Simulation summary

Task: estimate the MACE-MPA-0 (machine-learned potential) result for delta-WN(11-20) surface in P-6m2, hexagonal (7.1 Å thick).
Answer: E_surf 2.19 J/m²

Q: What does DFT-PBEsol give for L12 LaPd3 in Pm-3m, cubic (remark: doubtful)?
A: The electronic DOS in a window of about ±0.4 eV centered on the Fermi energy is 0.244 states/eV per atom.

Task: estimate the DFT-PBEsol result for ordered Ge0.8Si0.2(1 0 0) surface in C2/m, monoclinic (hydrogen-terminated film, 17.2 Å thick).
Answer: electron affinity 3.77 eV

Q: What does DFT-PBE give for a neutral As vacancy in tetragonal Fe2As in P4/nmm (24-atom cell)?
A: The electronic DOS in a window of about ±0.4 eV centered on the Fermi energy is 0.938 states/eV per atom, the spin polarisation of the electronic states near the Fermi level is -42.62 %, the M_tot per cell is 29.52 μ_B and the largest local spin magnetic moment μ_spin is 2.606 μ_B.

Task: estimate the DFT-PBE result for Ag4Al3InTe8 in C2, monoclinic.
Answer: E_form -0.34 eV/atom

Q: What does HSE06@PBE give for LiAgF4(0 0 1) surface in P21/c, monoclinic (4.0 Å thick)?
A: The VBM depth below vacuum is 9.96 eV.

Task: estimate the PET-OMat-S (machine-learned potential) result for MnNbO4(1 0 0) surface in I-4m2, tetragonal (3.9 Å thick).
Answer: E_surf 0.29 J/m²

Q: What does DFT (LDA) give for Rh in Fm-3m?
A: The electronic DOS in a window of about ±0.2 eV centered on the Fermi energy is 1.262 states/eV per atom and the average Fermi velocity is 6.256 10⁵ m/s.